According to DFT-r2SCAN, Te2SO7 (Pmn21, no. 31) has an electronic permittivity of 3.72, a lowest optical vibration at Γ of 53 cm⁻¹, a highest vibration at Γ, with the longitudinal shift of 1238 cm⁻¹ and a static permittivity across the layers of 10.49. At the r2SCANh level, RhVO4 (P21, no. 4) shows a calculated least direct gap of 1.46 eV, a density of 5.99 g/cm³ and an energy above competing phases of 25 meV/atom.